First-principles data

Task: estimate the optB88-vdW//r2SCAN+rVV10 result for the reaction O-H* + RuO4 → O-RuO3(OH)* at a full inhibitor layer of benzotriazole (bound by benzotriazole + OH* → C6H4N3* + H2O; 2.1 per nm²), less one molecule per cell, on a-SiO$_2$ with an OH site density of 4.1 sites/nm² (1.45 nm² cell) (remark: not checked against measurements; one patch of a glass that a learned potential made; the reference layer relaxed to a lower form; the slab has a lower form).
Answer: transition-state energy referenced to the reactants at infinite separation 0.73 eV, E$_a$ from the adsorbed state 1.31 eV, shift of the transition-state energy by the inhibitor, inhibited less uninhibited surface, each at its best site 0.20 eV and energy of the adsorbed products relative to the separated reactants 0.52 eV